First-principles data

hydroxylated (101) face of α-cristobalite SiO₂ with 4.9 OH nm⁻² present as single silanols, band of the O-H stretch of weakly hydrogen-bonded OH bonded to Si (2 modes per cell) at the reacting site after the step Ta-O-H* + HfCl4 → Ta-O-HfCl3* + HCl (earlier: TaCl5 binds at O-H and loses Cl as HCl, then H2O replaces the grafted group's Cl with OH, releasing HCl (four times)), slab model with a cell area of 1.6 nm²
functional: r2SCAN+rVV10
remark: such values missed their lab check in r2SCAN+rVV10; the product may have lower forms
position of the band's lowest-lying mode in the harmonic approximation: 3704 cm⁻¹
highest harmonic frequency in the band: 3735 cm⁻¹
harmonic vibrational frequency for an electric field normal to the surface: 3730 cm⁻¹
harmonic IR band position for light polarized parallel to the surface: 3717 cm⁻¹